thiospinel CuTi<sub>2</sub>S<sub>4</sub> | DFT-r2SCAN | one-dimensional rms displacement of Cu atoms at 0 K: 0.046 Å | one-dimensional rms displacement of Ti atoms at 0 K: 0.050 Å | one-dimensional rms displacement of S atoms at 0 K: 0.049 Å
WMo<sub>2</sub>Te<sub>6</sub> (P3m1) | r2SCAN+rVV10 | cell volume per atom: 26.6 Å^3/atom